First-principles data

RPBE on rescaled rev-vdW-DF2 geometries gives N out-diffusion at the Ni/Si-terminated NiSi(111) surface (axes b < a < c, the most weakly bound atom of an adsorbed layer of 10.4 N atoms/nm² (8 per cell), with the others left on the surface, from its most stable site 2.15 to 4.3 Å deep to that up to 2.15 Å deep) (remark: not checked against measurements; a whole plane shifted sideways, so it may depend on the slab's size) an energy barrier for the entire pathway, neglecting zero-point vibrational energy of 0.76 eV.
GGA-PBEsol gives wurtzite Zn0.67Mg0.33O with Sr on 8.33% of the cation sites (stress-free, one quasi-random Zn28Mg16Sr4O48 cell, lowest unconstrained path found for polarization reversal in 48 formula units) (remark: not checked against measurements) a ferroelectric switching barrier of 43.6 meV per formula unit.
r²SCAN+rVV10 gives B(OEt)3 adsorbed on hydroxylated α-Al2O3(0001), with 15.3 bridging OH per nm² (adsorbed without dissociation, 0.73/nm²) a minimum H-bond length, surface O-H···O (H···acceptor distance) of 2.05 Å and a largest Δd(C-O) on adsorption of 0.013 Å.
a collision-limit estimate on PBE0-D3(BJ) gives the gas-phase reaction IrCl2 → IrCl + Cl (remark: not checked against measurements; spin-orbit coupling is treated only roughly) an upper-limit estimate of log10(k∞ / s⁻¹) at T = 200 °C of -27.6, an upper-limit estimate of log10(k∞ / s⁻¹) at T = 300 °C of -19.8 and an upper-limit estimate of log10(k∞ / s⁻¹) at T = 400 °C of -14.4.
RPBE//rev-vdW-DF2 predicts that the (100) surface of MoSi2 [I4/mmm] (axes: 3.2 × 3.2 × 7.9 Å) (remark: not checked against measurements) has a work function of 4.66 eV. In the lab, MoSi2 (I4/mmm) shows a work function of 4.73 eV.
RPBE//rev-vdW-DF2 gives the reaction SiHF3* → SiF3* + H* on Ir(111) (remark: the path may rise further; it probably has a faster way to split; only an estimate, as no saddle converged; the top lies below the separated reactants or products) an apparent activation energy relative to the gas-phase reactant of 0.14 eV.
r²SCAN predicts that a Zn atom (bonded to 4 O; 3.88 Å from the defect) at interstitial H (charge -1; as a hydroxyl; nearest metals Zn at 2.3 Å, Ga at 2.3 Å, In at 2.6 Å, Ga at 2.7 Å and Ga at 3.2 Å) in am-InGaZnO₄ (remark: not checked against measurements; a learned potential made the glass; it may ionize in a larger cell; metals trap two of the electrons, and in HSE06 such forms are almost never as stable as charge +1; includes a lasting rearrangement of the glass; without the cell's charged background, about 0.2 eV higher per unit of positive charge; with the core hole its sign may differ) has a Zn 1s binding energy shift without final-state effects, relative to the Zn average in the defect-free film of 0.35 eV and an initial-state Zn 1s core-level binding energy shift relative to the same atom in the defect-free structure of 0.07 eV.
transition-state theory on optB88-vdW//r²SCAN+rVV10 (no better than guessing on published processes) gives the initial uptake of bis(tert-butylimido)bis(dimethylamido)molybdenum after the inhibitor butanethiol (100 Pa; a layer with a one-molecule gap in each cell wherever it stays) on uncovered TiN(100) compared with amorphous SiO₂ having an OH density of 4.1 nm⁻² (gas-phase precursor at a pressure of 10 Pa) (remark: r2SCAN+rVV10 missed its lab check on sticking probabilities; first steps on ideal surfaces, not a film's selectivity; one patch of a glass that a learned potential made; the slab has a lower form; this approach missed its lab check on selectivity; uptake on SiO2 may be too high; uptake on TiN(100) is rough) a log10 of the uptake rate ratio, TiN(100) versus SiO₂, 150 °C of -67.0, a log10 of the uptake rate ratio, TiN(100) versus SiO₂, 250 °C of -56.3 and a log10 of the uptake rate ratio, TiN(100) versus SiO₂, 350 °C of -49.0.
r²SCAN+rVV10//rev-vdW-DF2 gives the elementary step CH₃* → CH₂* + H* on β-Mo₂N(001) (Mo/N termination) (remark: not checked against measurements) a ΔrE for separately adsorbed species of -0.15 eV.
transition-state theory on r²SCAN-D4//PBE0-D3(BJ) gives the gas-phase reaction BH2(CF3) → BH + CHF3 (remark: not checked against measurements; the program warned about an electronic state) a log10 of the first-order rate coefficient at the high-pressure limit, in s⁻¹, at 200 °C of -28.9, a log10 of the first-order rate coefficient at the high-pressure limit, in s⁻¹, at 300 °C of -21.5 and a log10 of the first-order rate coefficient at the high-pressure limit, in s⁻¹, at 400 °C of -16.3.
PW6B95-D3(BJ)//ωB97X-D3(BJ) gives the homogeneous gas-phase protolytic reaction between MoCl₅ and HI producing MoCl₄I and HCl (remark: the same calculation in ωB97M-V missed its lab check on activation energies) an enthalpic barrier at 298 K from infinitely separated reactants along the doublet reaction path of 13.8 kJ/mol.
optB88-vdW//r²SCAN+rVV10 gives the reaction Ru(tmm)(CO)3 → Ru(tmm)(CO)2* + CO (Ru(tmm)(CO)3 = tricarbonyl(trimethylenemethane)ruthenium) at a full inhibitor layer of butyltrihydroxysilane (bound by Si(nBu)(OH)3 + H* → SiC4H11O2* + H2O; 2.8 per nm²), less one molecule per cell, on a-SiO₂ slab with 4.1 surface OH per nm² (supercell area of 1.45 nm²) (remark: not checked against measurements; one patch of a glass that a learned potential made; the slab has a lower form) a transition-state energy relative to the separated reactants of 0.81 eV, a surface reaction barrier starting from the adsorbed state of 1.72 eV, a transition-state destabilization by the inhibitor (positive if raised), inhibited minus uninhibited surface at their respective best sites of 0.10 eV, a ΔEr for forming the adsorbed products from the non-interacting reactants of 0.76 eV and a reaction energy including product desorption, relative to the separated reactants of 0.97 eV.